DFT results

[r2SCAN+rVV10] Th2Ge [I4/mcm], (101) surface, 11.6 Å film: calculated band gap Eg = 0.0 eV
[DFT-HSE06] Ag₉ZnIn₂ [P4/mmm, tetragonal], neutral In monovacancy, 24-atom cell: DOS near EF (about ±0.4 eV) = 0.246 states/eV per atom
[DFT-PBEsol] Zr₃AlO [Cmcm, orthorhombic], neutral O monovacancy, 30-atom cell, from the pure elements: defect formation energy = 6.0 eV
[SG4] (010)-oriented Ta₁₀Nb₃ surface [P-1, triclinic], 10.8 Å film (remark: doubtful: it includes the strain energy of another functional's geometry): surface energy σ = 3.0 J/m2
[r2SCAN+rVV10] ordered Ge₀.₇₅Si₀.₂₅ [Cmcm, orthorhombic]: calculated maximum bandgap in the neighbourhood of the Fermi energy = 0.500 eV, calculated energy gap between occupied and unoccupied states = 0.500 eV
[DFT-HSE06] Sn₂Si₅ [C2/m, monoclinic]: enthalpy of formation = 0.1 eV atom⁻¹
[DFT-r2SCAN] AgAl [P6₃/m, hexagonal] (remark: doubtful): DOS near EF (about ±0.4 eV) = 0.179 states/eV per atom
[DFT-HSE06] Sr2CaWN4 [Pmn21], neutral Ca-on-W antisite, 32-atom cell (remark: doubtful: two programs disagree under PBEsol): maximum atom-resolved spin moment = 0.837 μ_B